SrAu2GeSn in Imm2, no. 44 by r²SCAN+rVV10 -> energy of formation -0.52 eV per atom
2H-silver aluminate by TPSS -> energy of formation -2.03 eV per atom